First-principles data

We ran vdW-DF-cx on Hg2Ta3S6 [P-6m2] and found that its magnetization M is 0.0 μ_B/atom.
When AuAlS2 [R-3m] is calculated with r²SCAN+rVV10, the DOS effective mass of electrons mde is 0.81 m0, the smallest principal value of the conduction-band effective mass tensor is 0.28 m0, the largest principal value of the conduction-band effective mass tensor is 0.46 m0, the energy separation to the next conduction band at the CBM is 2.21 eV, the DOS effective mass md* for holes is 2.68 m0 and the smallest principal effective mass of holes is 0.66 m0.
When Cd4NaP3 [R-3m] is calculated with r2SCAN, the ΔEf is -0.3 eV/atom.
We ran optB86b-vdW on TcWSb [F-43m] and found that its magnetization M is 0.0 μ_B/atom.